Computed values

compound & symmetry & system & functional & remark & result & experiment \\
\hline
Ag1 Cu2 Ti1 & F-43m, No. 216 & - & r²SCAN & doubtful: it includes the strain energy of another functional's geometry & formation energy per atom 0.10 eV atom⁻¹ & - \\
Al2 Cu1 & I4/mmm, No. 139 & lattice fixed to that of RuAl$_2$ & r²SCAN & - & ⟨d$_{NN}$⟩ 2.580 Å; average Cu-site bond length (14 nearest neighbors) 2.778 Å & - \\
As1 Cu1 F4 & Cmmm, No. 65 & - & GGA-PBE & - & atomic volume 14.4 Å3/atom & - \\
C1 Nb2 & P-3m1, No. 164 & at 6 GPa & GGA-PBE & - & lattice parameter a 3.111 Å; c lattice constant 4.945 Å; ρ 7.924 g/cm3; ⟨d$_{NN}$⟩ 2.184 Å; smallest first-neighbour distance of niobium 2.184 Å; maximum first-shell Nb–neighbour separation r$_{max}$ 2.184 Å & C1 Nb2 (Mo2C type, P-3m1) at ambient pressure: a = 3.122, c = 4.964 Å, density = 7.86 g/cm³ (pycnometer) \\